DFT results

r²SCAN-L gives D022 VNi3 (I4/mmm) (+1.6% uniaxial strain along [001]) an electronic DOS in a window of about ±0.2 eV centered on the Fermi energy of 0.698 states/eV per atom, a mean magnitude of the group velocity on the Fermi surface of 2.679 10⁵ m/s, an E(ε) − E(0) of 2.182 meV per atom and a σ (uniaxial, tension positive) of 3.265 GPa. GGA-PBEsol predicts that Sr2ZnO2I2 (C2/m, No. 12) (remark: doubtful) has a mh* (harmonic average over directions) of 0.765 m0. HSE gives SnSi2Ge3 (I-4m2) (-1% uniaxial strain along [001]) a computed direct gap Eg,dir of 0.753 eV. GGA-PBEsol gives MgNa2SiSe4 (I-42m, No. 121) (remark: without LO-TO splitting) a highest phonon wavenumber at q = 0 (without LO–TO splitting) of 435 cm^-1. vdW-DF2 gives Nb3IrNi2 (P4/mmm, No. 123) an electronic DOS in a window of about ±0.2 eV centered on the Fermi energy of 1.029 states/eV per atom. WC gives SrGeSSe (P4/mmm, No. 123) a C33 of 153.8 GPa, a C44 of 17.05 GPa, a Poisson's ratio (Voigt–Reuss–Hill average) of 0.270, a longitudinal wave speed cL in a polycrystal of 4.670 km/s, a transverse elastic wave velocity in the polycrystal of 2.621 km/s and a θD from elastic constants of 297.7 K. GGA-PBEsol gives cubic RbZnF3 a min. optical phonon freq. at Γ (imag. as negative) of 116.4 cm^-1, an orientation-averaged phonon thermal conductivity at 300 K of 2.857 W/m·K and an average κL at 300 K (isotopically pure) of 2.871 W/m·K. mBEEF predicts that MgCuO2 (Cmme, No. 67) has a computed Eg of 0.00 eV. r²SCAN predicts that NiGeO3 (R3c, No. 161) (remark: not the ground state) has a density ρ of 6.336 g/cm³, a mean nearest-neighbour distance of 1.887 Å, a length of lattice vector a of 4.974 Å, a c lattice constant of 13.16 Å and a ⟨dNN⟩ (Ge site, 6-fold coordination) of 1.925 Å. GGA-PBEsol gives Sc2SrSnO6 (R3, No. 146) a min. optical phonon freq. at Γ (imag. as negative) of 114.5 cm^-1, a one-third of the trace of the high-frequency dielectric tensor of 4.500, a n_avg (long-wavelength limit, mean over directions) of 2.121 and a signed birefringence (nε − nω) of -0.075. GGA-PBEsol predicts that TaSe2F (Imma, No. 74) has an electronic DOS in a window of about ±0.2 eV centered on the Fermi energy of 0.207 states/eV per atom, a modulus of rigidity (Hill average) of 35.42 GPa, an E_VRH of 92.91 GPa, a Poisson's ratio (Voigt–Reuss–Hill average) of 0.311, a longitudinal wave speed cL in a polycrystal of 4.698 km/s and a transverse elastic wave velocity in the polycrystal of 2.458 km/s. GGA-PBEsol predicts that TiTaWGa (F-43m, No. 216) (remark: doubtful: the average over energy may be far from the value at the Fermi level itself, and can even change the other way) has an electronic DOS in a window of about ±0.2 eV centered on the Fermi energy of 0.394 states/eV per atom. r²SCAN gives ZnHfN2 (I4_1/amd, No. 141) (remark: doubtful) an effective mass of electrons of 0.39 m0. GGA-PBEsol predicts that CoPdGe2Si2 (R-3m, No. 166) has a C33 of 150.3 GPa, a C44 of 41.52 GPa, an intraband plasma frequency ωp (isotropic average) of 4.601 eV, a Drude ħω_p (ab-plane component) of 4.871 eV, an intraband plasma energy for polarisation parallel to the c axis of 4.008 eV and a ρ × λ (directional average) of 17.34 10⁻¹⁶ Ω m². r²SCAN predicts that Sr6SSe3Te2 (C2/m) has a density ρ of 4.460 g/cm³, a mean nearest-neighbour distance of 3.135 Å, a length of lattice vector a of 19.69 Å, a b-axis lattice constant of 4.509 Å, a c lattice constant of 9.050 Å and a cell angle beta (conventional cell) of 103.3 °. GGA-PBEsol gives SrB2SiO6 (R-3, No. 148) a formation energy from the elements of -2.76 eV atom⁻¹.